Computed values

Q: What does TM give for vanadium chromium boride (VCrB2) [Amm2, no. 38]?
A: The density of states within about 0.2 eV of the Fermi level is 0.547 states/eV per atom and the mean Fermi velocity is 3.489 10⁵ m/s.

Task: estimate the BEEF-vdW result for F5OV2 [C2, no. 5].
Answer: density of states within about 0.2 eV of the Fermi level 0.628 states/eV per atom, spin polarisation near the Fermi level 100 % and largest spin moment on one atom 1.506 μB

Q: What does r²SCAN-L give for Ta4NbMo5 intermetallic [P4/mmm, no. 123]?
A: The density of states within about 0.2 eV of the Fermi level is 0.687 states/eV per atom.

Q: What does MS0 give for W3Pt intermetallic [Pm-3n, no. 223] (constrained to the Cr3Pt lattice)?
A: The density of states within about 0.2 eV of the Fermi level is 0.620 states/eV per atom.